Simulation summary

Formula; System; Method; Remark; Result
bare GaN(10-10); F atom (bonded to Xe, and to Ga of the surface) of intact adsorbed XeF2, coverage 1.01 per nm²; HSE06 ΔSCF on r2SCAN+rVV10 geometries; "not checked against measurements; at best metastable, as a reacted form is lower; less sure, as electrons probably drifted into a level that the hole pulls down"; F 1s binding energy minus that of F bonded to Xe in gaseous XeF2 -1.48 eV
titanium-doped Hf0.25Zr0.75O2, monoclinic P21/c polymorph, 3.12% cation-site doping; no applied stress, one SQS realization with cell contents Zr24Hf7TiO64; HSE06 hybrid DFT; not checked against measurements; mean optical dielectric constant 4.50